When the (010) surface of Ag3Zn (C2/m) (7.1 Å film) is calculated with LDA, the ⟨dNN⟩ is 2.640 Å, the distance between the top and bottom atomic planes of the slab is 5.586 Å and the closest atom–atom distance is 2.585 Å.
When a (11-20)-oriented surface of ordered Mg0.75Zn0.25O (R-3m, No. 166) (7.6 Å film) is calculated with PBE, the ⟨dNN⟩ is 2.050 Å, the distance between the top and bottom atomic planes of the slab is 5.985 Å and the closest atom–atom distance is 1.991 Å.
When a (111)-oriented surface of fcc Ru (8.7 Å film) is calculated with PBEsol, the ⟨dNN⟩ is 2.582 Å, the distance between the top and bottom atomic planes of the slab is 6.378 Å and the closest atom–atom distance is 2.582 Å.
We ran PBEsol on a (001)-oriented surface of TaFeP (Pnma, No. 62) (10.3 Å film) (remark: doubtful) and found that its ⟨dNN⟩ is 2.337 Å, its distance between the top and bottom atomic planes of the slab is 9.076 Å and its closest atom–atom distance is 2.203 Å.
When a (100)-oriented surface of IrPdSi2 (Pmn2_1, No. 31) (7.0 Å film) is calculated with PBEsol, the ⟨dNN⟩ is 2.346 Å, the distance between the top and bottom atomic planes of the slab is 5.091 Å and the closest atom–atom distance is 2.302 Å.
When a (110) film of TiO2 (about 8 Å thick, with Se for the outermost O) is calculated with PBEsol, the ⟨dNN⟩ is 1.993 Å, the thickness d from the bottommost to the topmost atom is 8.486 Å and the nearest-neighbour separation between a substitutional atom and the host film is 2.447 Å.
We ran PBE+D3(BJ) on a sheet of NbSnS4 (P2/m) (1 layer) and found that its ⟨dNN⟩ is 2.498 Å, its thickness d from the bottommost to the topmost atom is 2.921 Å, its length of lattice vector a is 3.498 Å and its cell parameter along the b axis is 6.436 Å.
We ran PBE on a (11-20)-oriented surface of ordered In0.5Ga0.5P0.5Sb0.5 (P3m1, No. 156) (4.3 Å film) and found that its ⟨dNN⟩ is 2.462 Å, its distance between the top and bottom atomic planes of the slab is 3.251 Å and its closest atom–atom distance is 2.324 Å.